Calculations on fcc Cu(100) with a thin Al2O3 capping layer generated by melt-quench (layer of 49 atoms per nm², mean of 2 samples, 102 Å² surface cell) with r²SCAN (remark: a learned potential made the layer) yield a mean Cu–Al bond distance across the interface between added atoms and substrate of 2.77 Å and a mean Cu–O bond distance across the interface between added atoms and substrate of 2.13 Å.